First-principles data

reaction Ta(NH2)(Cp)* → Ta(NH2)* + (Cp)* on N-terminated ε-TaN(10-11) by RPBE//rev-vdW-DF2 (remark: this method puts whole depositions too far uphill) → reaction energy (each species adsorbed separately) 1.12 eV
H-covered Si(111) with one adatom bound to each topmost Si, etch step I2(g) → I (on a further Si) + I (on a further Si), with the surface's Si-Si parted, and Si-H formed (the first reaction of I2 near the Si-Si back bond of (*Si)3SiI), 1.15 nm² surface cell by RPBE//r2SCAN+rVV10 (remark: not checked against measurements) → adsorption energy before reaction (negative if bound) 0.00 eV, reaction energy (from the separated reactants to the product) 1.25 eV
corundum (Al$_{2}$O$_{3}$), $\mathrm{Ga_{Al}}$–$\mathrm{Cu_{i}}$ pair, charge +2, spin 1/2, about C1 symmetry, nucleus: O with 1 Cu at 1.91 Å and 4 Al at 1.91 to 2.09 Å, 1.91 Å from the atom with the most spin by DD-PBE0 on HSE06 geometries → isotropic ¹⁷O hyperfine coupling a -38.9 MHz, axial ¹⁷O hyperfine coupling b (A∥ = a + 2b) -14.9 MHz, quadrupole coupling eQVzz/h of ¹⁷O 2.50 MHz, net spin on the atom (in its Voronoi cell) 0.076 electrons
amorphous SiO$_{2}$ terminated with free OH groups at 1.4 per nm², etch step (*O)3Si(OH) + H2O(g) → (*O)2Si(OH)2 + *OH (H2O breaking the Si-O back bond), initial d(Si-O) = 1.62, 1.63, 1.65, 1.66 Å at the reacting Si, 1.66 Å bond broken, cell area 1.45 nm² by transition-state theory on r2SCAN+rVV10 (remark: this method missed its lab check on barriers; one patch of a glass that a learned potential made; one site of one small amorphous model; the surface is metastable, as it has a lower form) → log10 of the rate of crossing the barrier in s⁻¹ (from the gas at 1 Torr, per free site, 250 °C) 3.0, log10 of the rate of crossing the barrier in s⁻¹ (from the gas at 1 Torr, per free site, 600 °C) 2.6, log10 of the rate constant of crossing the barrier in s⁻¹ (from the adsorbed state, 25 °C) 2.1, log10 of the rate constant of crossing the barrier in s⁻¹ (from the adsorbed state, 250 °C) 6.3, log10 of the rate constant of crossing the barrier in s⁻¹ (from the adsorbed state, 600 °C) 8.6
[Cu(C$_{6}$H$_{18}$N$_{4}$)(H$_{2}$O)]²⁺ complex in water, square pyramidal, doublet, ligand bound by 4 amine N; ligand, in any protonation state: triethylenetetramine by ωB97M-V/SMD//B3LYP-D4 with 12 explicit outer waters → total intrinsic atomic orbital charge on the outer waters 0.27 e
alpha-quartz GeO$_{2}$, $\mathrm{N_{O}}$–$\mathrm{H_{i}}$ pair, charge 0, C1 symmetry, local vibrational mode: the highest of 3, mainly a stretch of N-H by RPBE at r2SCAN's lattice → harmonic wavenumber 3353 cm-1
m-HfO$_{2}$, $\mathrm{Zr_{Hf}}$–$\mathrm{Cu_{i}}$ pair, charge +2, spin 1/2, about C1 symmetry, nucleus: Cu with 4 O at 1.90 to 1.91 Å and 2 Hf at 2.55 Å, part of the defect and with the most spin by PBEsol on HSE06 geometries (remark: not checked against measurements) → quadrupole coupling eQVzz/h of ⁶³Cu 9.18 MHz
atomic I adsorbed on Ni/Si-terminated NiSi(111) precovered with 0.6 iPr-dad per nm², 1.54 nm² cell, iPr-dad: 1,4-diisopropyl-1,4-diazabutadiene by rev-vdW-DF2 (remark: this method missed its lab check on clean surfaces) → adsorption energy (negative if bound) -2.90 eV
amorphous In-Ga oxide (In:Ga = 2:1), O atom (bonded to 4 In at 2.09 to 2.52 Å), defect-free, quenched sample 3 by HSE06 on r2SCAN geometries (remark: such values missed their lab check; a learned potential made the glass) → quadrupole coupling C_Q of ¹⁷O 3.49 MHz
wet-chemical oxidation of the Ge-Ge bond in the germanium model cluster Ge(GeH$_{3}$)$_{3}$-GeH$_{3}$ by aqueous H$_{2}$O$_{2}$ containing HCl, 3 additional explicit water molecules, 1 M preassociated etchant, single-step oxidation by ωB97M-V/SMD//B3LYP-D4 (remark: this method missed its lab check; probably too high, as this functional overestimates saddles with a long O-O bond; ωB97M-V's barriers for Ge and SiGe are far above those from measured etch rates) → gas-phase electronic part of the Gibbs energy barrier at 25 °C 79.9 kJ/mol, continuum solvation part of the Gibbs energy barrier at 25 °C 12.2 kJ/mol, zero-point part of the Gibbs energy barrier at 25 °C -1.6 kJ/mol, thermal enthalpy part of the Gibbs energy barrier at 25 °C 2.1 kJ/mol, entropic (-TΔS) part of the Gibbs energy barrier at 25 °C 52.9 kJ/mol
a-GaZnO (Ga:Zn = 2:1), Ga atom (bonded to 4 O; 3.48 Å from the defect) at an O vacancy (charge 0; the missing O was bonded to 2 Ga and 1 Zn; nearest metals Ga at 1.2 Å, Ga at 1.5 Å, Zn at 2.7 Å, Ga at 3.5 Å and Zn at 3.6 Å) by HSE06 on r2SCAN geometries (remark: such values missed their lab check; a learned potential made the glass; includes a lasting rearrangement of the glass) → quadrupole coupling C_Q of ⁷¹Ga 11.7 MHz
4H-SiC (space group P6$_{3}$mc), $\mathrm{S_{C}}$–$\mathrm{N_{i}}$ pair, 4H polytype, charge +1, on the C site with 4 Si at 1.88 to 1.90 Å, atom: Si with 3 C at 1.87 to 2.10 Å, 1 N at 1.90 Å and 1 S at 2.19 Å, 1.9 Å from the defect by r2SCAN → Bader charge of Si (ground state) 2.74 e, change in the Bader charge of Si (from the perfect crystal) 0.00 e
2×2 Al-adatom reconstruction of clean AlN(0001), reaction Si2H6(g) → SiH3* + SiH3* (dissociative adsorption; SiH3 goes to the Al adatom and SiH3 to the Al rest atom) at an adatom and the nearest rest atom (bare Al and bare Al), 1.00 nm² supercell by transition-state theory on HSE06-D3(BJ)//r2SCAN+rVV10 (remark: r2SCAN+rVV10 missed its lab check on barriers; one fragment hasn't reached its own site; the saddle may be that of another motion) → log10 of the rate of crossing the barrier in s⁻¹ (from the gas at 1 Torr, per free site, 1350 °C) 4.4, log10 of the rate of crossing the barrier in s⁻¹ (from the gas at 1 Torr, per free site, 1600 °C) 4.1, log10 of the rate constant of crossing the barrier in s⁻¹ (from the adsorbed state, 1100 °C) 11.6, log10 of the rate constant of crossing the barrier in s⁻¹ (from the adsorbed state, 1350 °C) 11.7, log10 of the rate constant of crossing the barrier in s⁻¹ (from the adsorbed state, 1600 °C) 11.8
cubic RuAl (space group Pm$\bar{3}$m), Ar randomly substituted for Ru, concentration 6% on the ruthenium sublattice, 2.8 per 100 sites overall by LDA on PBEsol geometries → density of states at the Fermi level 0.75 states/(eV atom)
antipolar orthorhombic (Pbca) HfO$_{2}$ co-doped with 6.25 cat.% Ca and 6.25 cat.% W, zero external stress, random alloy modelled by one Hf$_{28}$Ca$_{2}$W$_{2}$O$_{64}$ SQS by r2SCAN+rVV10 → mean Bader charge of Ca 1.58 e, mean Bader charge of Hf 2.73 e, mean Bader charge of W 3.15 e, mean Bader charge of O -1.34 e
amorphous multicomponent oxide with In, Ga and Zn cations in a mole ratio of 10:1:1, O atom (bonded to 2 In and 1 Zn; to 3 In and 1 Zn without the defect; 3.04 Å from the defect) at an O vacancy holding two H (charge 0; as two H on metals; the missing O was bonded to 3 In and 1 Ga; nearest metals Ga at 1.8 Å, In at 2.3 Å, In at 2.4 Å, In at 2.5 Å and In at 3.6 Å) by r2SCAN (remark: not checked against measurements; a learned potential made the glass; includes a lasting rearrangement of the glass; with the core hole its sign may differ) → initial-state O 1s binding-energy shift (relative to its element's mean in the defect-free film) -0.58 eV, initial-state O 1s binding-energy shift (relative to the same atom without the defect) -0.19 eV